First-principles data

With AM05, we obtain for the point defect B<sub>Si</sub> (site 1 of 5) in Ge<sub>7</sub>Si<sub>5</sub> in #156 (sublattice concentration 1/15) (remark: doubtful: it includes the strain energy of another functional's geometry) an energy of substitution of 0.77 eV.

Calculations on the point defect Ti<sub>Hf</sub> in 1T-HfS<sub>2</sub> in #164 (sublattice concentration 1/9) with PBE+D3(BJ)-ATM yield an energy of substitution of 0.97 eV.

With PET-OMAD-S (machine-learned potential), we obtain for the point defect In<sub>Li</sub> in LiHg<sub>3</sub> in #194 (1-in-6 doping, with +1.2% equibiaxial strain parallel to (0001)) an energy of substitution of 1.10 eV.

With PBE, we obtain for the point defect Ge<sub>Al</sub> (next to 4 P) in In<sub>2</sub>Al<sub>2</sub>P<sub>3</sub>As in #25 (sublattice concentration 1/8) an energy of substitution of 1.95 eV.

With PBE, we obtain for the point defect Ge<sub>As</sub> in Na<sub>3</sub>AsS<sub>4</sub> in #217 (sublattice concentration 1/4) an energy of substitution of -0.02 eV.

Calculations on the point defect Al<sub>Ge</sub> (site 2 of 2) in Ge<sub>2</sub>CSi<sub>7</sub> in #1 (sublattice concentration 1/8) with BLYP (remark: doubtful: it includes the strain energy of another functional's geometry) yield an energy of substitution of 0.18 eV.

Calculations on the point defect Zr<sub>Ta</sub> in AgTaS<sub>3</sub> in #63 (sublattice concentration 1/6) with PBE yield an energy of substitution of -0.97 eV.

Calculations on Sn substituting for Al in InAlO3 in R3c (1 in 8) with PBE+D3(BJ) (remark: doubtful: it includes the strain energy of another functional's geometry) yield an energy of substitution of 4.93 eV.